Computed values

Cs2Rb3KBr6 (space group C2/m)
functional: r²SCAN+rVV10
mean electron effective mass: 0.39 m_e

RbLiSnCl4 (space group P21/m)
functional: r²SCAN+rVV10
mean electron effective mass: 2.20 m_e

K3La2YO6 (space group C2/m)
functional: r²SCAN
mean electron effective mass: 0.82 m_e

Na3HfV2S6 (space group C2/m)
functional: r²SCAN
mean electron effective mass: 16.00 m_e